We ran harmonic transition-state theory on rev-vdW-DF2 on the reaction Si3H8* + Cl* → SiH3SiH2SiH2* + HCl* on Si-terminated TaSi2(10-12) (remark: this method missed its lab check on barriers; only an estimate, as no saddle converged) and found that its log10 of the forward rate constant in s⁻¹ at 200 °C, per site at unit coverages is 7.8, its log10 of the forward rate constant in s⁻¹ at 300 °C, per site at unit coverages is 8.5, its log10 of the forward rate constant in s⁻¹ at 400 °C, per site at unit coverages is 9.0 and its log10 of the reverse rate coefficient in s⁻¹ per surface site at 300 °C, for unit coverages of the reacting species is 11.8.
When (Ca, Si)-codoped w-AlN with Ca on 16.7% and Si on 16.7% of cation sites (unstressed, one Al32Ca8Si8N48 SQS, +P to −P along the lowest unconstrained path located, 48 f.u. switched) is calculated with r²SCAN (remark: not checked against measurements), the energy barrier for polarization reversal is 62.7 meV per formula unit.
When a shorted FeCAP made of (001)-oriented Pca21 Hf0.5Zr0.5O2 and Mo(110) electrodes (8 cation planes thick, ordered alloy, bcc Mo strained to fit the film, abrupt single-domain model, polarization counted from cubic fluorite, with 1 O removed for each outermost cation at its top interface, polarized away from the top interface) is calculated with PBEsol on r2SCAN+rVV10 geometries (remark: not checked against measurements), the internal electric field along the film normal (positive along the polarization) is 0.8 MV/cm.
We ran GGA-PBEsol on interstitial F in α-quartz SiO2 (space group P3221) (in the lowest form on its migration path) (remark: a rival form or path lies close; not checked against measurements) and found that its relaxation volume for q = -1, EF at the VBM is 24.6 Å^3 and its trace of the relaxation volume tensor for q = -1, EF at the CBM is 12.1 Å^3.
We ran LAK on r2SCAN geometries on an O atom (neighbours Zn at 2.05 Å (which has 4 O), In at 2.06 Å (5 O), In at 2.10 Å (4 O), Zn at 2.16 Å (5 O); 3.43 Å from the defect) at an O vacancy holding one H (charge 0; as H on metal; the missing O was bonded to 2 In and 1 Ga; nearest metals In at 1.9 Å, Ga at 2.0 Å, In at 2.2 Å, Zn at 3.9 Å and Zn at 3.9 Å) in amorphous InGaZnO4 of low density (5.53 g/cm³) (remark: not checked against measurements; a learned potential made the glass; this form is never the stable one in HSE06) and found that its isotropic component of the ¹⁷O hyperfine tensor is -47.1 MHz, its ¹⁷O hyperfine principal value (smallest in magnitude) is -35.7 MHz, its intermediate-magnitude principal value of the ¹⁷O hyperfine tensor is -36.2 MHz and its ¹⁷O hyperfine tensor eigenvalue of greatest magnitude is -69.5 MHz.
When the gas-phase ion-pair formation e⁻ + GaMe(NEt2) → Ga(NEt2)⁺ + CH3⁻ + e⁻ is calculated with r2SCAN-D4//ωB97X-D3(BJ) (remark: not checked against measurements), the thermochemical threshold Eth(0 K) is 8.35 eV.
When the electron-induced breakup of a free Ru(O)H2 molecule into structurally rearranged RuH2⁺, a neutral oxygen atom and 2 outgoing electrons is calculated with ωB97M-V//ωB97X-D3(BJ) (remark: not checked against measurements; unsure, as CCSD(T) disagrees), the thermochemical threshold Eth(0 K) is 12.15 eV.
We ran RPBE on aluminum at the Σ3 (111)[1-10] symmetric tilt grain boundary in fcc rhodium (0.75 nm² per solute atom) (remark: the same calculation in r2SCAN missed its lab check) and found that its ΔE_seg for the most stable segregation site, bulk Rh substitutional reference (negative = attractive) is -0.07 eV.
When an inhibitor layer of acetic acid (bound by AcOH + OH* → C2H3O2* + H2O) on hydroxylated m-ZrO2(-111) surface (4.5 bridging OH/nm²) (lateral cell area: 1.33 nm²) is calculated with optB88-vdW//r2SCAN+rVV10 (remark: r2SCAN+rVV10 missed its lab check on layers' densities and losses), the saturation coverage, until sites run out or further molecules gain over 1.0 eV less than the first is 4.5 molecules per nm².
We ran B2GP-PLYP-D3(BJ)//ωB97X-D3(BJ) on gaseous Rh(C4H6) (name: (butadiene)rhodium) (remark: not checked against measurements; spin-contaminated) and found that its EA_vert is 0.28 eV.
When the band of the antisymmetric Si-N stretch of NH bonded to two Si (one mode per cell) at the reacting site after the step N-H* + SiMe2(NMe2)2 → N-SiMe(NMe2)2* + CH4 on β-Si3N4(0001) with surface densities of 6.0 nm⁻² for NH2 and 6.0 nm⁻² for NH (lateral cell size 1.5 nm²) is calculated with rev-vdW-DF2 (remark: such values missed their lab check in r2SCAN+rVV10; the product may have lower forms), the ν̃_harm is 908 cm⁻¹.
When H⁺ elimination from PH2Br⁺ in vacuum to yield PHBr is calculated with ωB97M-V//ωB97X-D3(BJ) (remark: not checked against measurements), the 0 K dissociation energy is 7.19 eV.
When the band of the O-H stretch of weakly hydrogen-bonded OH bonded to two Al and Hf (2 modes per cell) at the reacting site after the step O-H* + O-HfCl3* → (O)2HfCl2* + HCl (earlier: HfCl4 binds at O-H and loses Cl as HCl) on hydroxyl-covered (0001) face of alpha-Al2O3 with 15.3 bridged OH groups/nm² (lateral cell size 1.4 nm²) is calculated with rev-vdW-DF2 (remark: the product may have lower forms), the average interatomic distance in the bonds that stretch is 0.981 Å.
We ran rev-vdW-DF2//r2SCAN+rVV10 on the reaction H* + H* → H2(g) (recombinative desorption) at the two atoms of one dimer (Si-H and Si-H) on H-covered Si(001)-2×1 (2.36 nm² slab cell) (remark: not checked against measurements) and found that its overall reaction energy, products separated is 1.97 eV, its reaction energy, final state = products on the surface before desorption is 1.91 eV and its desorption energy of the gaseous product is 0.06 eV.
When the decomposition of surface-bound CH3CH2CH2CH2 to surface-bound CH3CH2CHCH2 and hydrogen adatom on Ir(111) is calculated with r2SCAN+rVV10//rev-vdW-DF2 (remark: the same calculation in rev-vdW-DF2 missed its lab check), the activation energy (Ea) relative to the adsorbed reactant state is 0.39 eV.
We ran RPBE//rev-vdW-DF2 on the reaction N2H4* → 2 NH2* on Mo(110) precovered with 3.6 Br per nm² (1.12 nm² cell) (remark: not checked against measurements) and found that its reaction energy for separately adsorbed reactants and products is -2.45 eV.